Compound, Symmetry, Case, Method, Remark, Result
Zr3TeS5, P31m, -, DFT-LDA, -, theoretical bandgap energy 0.54 eV
W4Al3, I4/mmm, -, r2SCAN meta-GGA, -, DOS near E_F (about ±0.2 eV) 0.444 states/eV per atom
Ga7AlS8, P3m1, -, r2SCAN+D3(BJ), -, formation energy from the elements -0.87 eV atom⁻¹
Ga3AlAs3Sb, R3m, -, DFT (PBEsol), -, formation energy from the elements -0.26 eV atom⁻¹
K4Ta3NbO12, Im-3m, -, vdW-DF3-opt2, -, theoretical direct band gap 2.026 eV
MgIn2, I4/mmm, +1.5% uniaxial strain along [110], MACE-MPA-0 (machine-learned potential), without LO-TO splitting, highest-frequency Γ mode without LO–TO splitting 172 1/cm
Cs2RbLaF6, Fm-3m, -, BLYP, doubtful, harmonic average of the effective mass of holes over crystal directions 1.892 mₑ
LiP3O8, C2/m, -, MACE-MPA-0 (machine-learned potential), doubtful: it relaxed to a cell whose proportions differ from the given one's by over 8%; without LO-TO splitting, highest-frequency Γ mode without LO–TO splitting 1249 1/cm